DFT results

| compound | space group | case | method | remark | result |
|---|---|---|---|---|---|
| W_i in amorphous GeS$_{2}$ | - | in charge state +1, E$_{F}$ = (E$_{VBM}$ + E$_{CBM}$)/2, averaged over the most favourable site per cell | DD-PBE0 on r²SCAN geometries | not checked against measurements; a learned potential made the glass; charge or spin leaves the guest in some cells; the guest binds to a flaw of the glass in some cells; an electronic state is unsure | solution energy (against a free W atom) -7.88 eV |
| Mo$_{3}$Si | Pm$\bar{3}$n | lithium incorporated on the silicon sublattice | optB86b-vdW on r²SCAN geometries | not checked against measurements | solution energy (against bulk Li and bulk Si) 1.97 eV |
| Ta$_{2}$AlC | P6$_{3}$/mmc | hafnium incorporated on the aluminum sublattice | r2SCAN meta-GGA | not checked against measurements | solution energy (against bulk Hf and bulk Al) 0.74 eV |
| ZrC | Fm$\bar{3}$m | sodium at an interstitial site | RPBE on r²SCAN geometries | not checked against measurements | solution energy (against bulk Na) 7.52 eV |
| Ta | Im$\bar{3}$m | substitutional antimony | r2SCAN meta-GGA | not checked against measurements | solution energy (against bulk Sb) -0.47 eV |
| ZrB$_{2}$ | P6/mmm | bound O–vacancy pair, with the vacancy on the B site,, O coordination: 1 B, vacancy E$_{f}$ included, O ref.: H$_{2}$O with H$_{2}$ evolved, B ref.: pure element | r²SCAN+rVV10 on rescaled r²SCAN geometries | not checked against measurements | solution energy (without zero-point energy) 3.83 eV; solution energy (with zero-point energy from r2SCAN) 3.62 eV |
| TiSi$_{2}$ | Cmcm | bromine at an interstitial site, most stable configuration, Br on the site of a displaced Si atom, 6 Ti and 7 Si neighboring Br, host Si left off lattice positions, relative to Br$_{2}$ gas | PBEsol on rescaled r²SCAN geometries | not checked against measurements; the lowest interstitial has a host atom off its site, which may take a high barrier to reach | solution energy (without zero-point energy) 7.19 eV; solution energy (with zero-point energy from r2SCAN) 7.21 eV |
| one excess Ir atom in hydrogenated a-Si with 10% H | - | net charge 0, mean of per-cell minimum-energy sites | r²SCAN+rVV10 on r²SCAN geometries | not checked against measurements; a learned potential made the glass; an electronic state is unsure; the glass settled further in some cells | solution energy (against bulk Ir) -1.12 eV; solution energy (against a free Ir atom) -8.70 eV |